DFT results

With r2SCAN, we obtain for LaAu3O6 (space group Pmmn) a V/N of 15.3 Å³ per atom.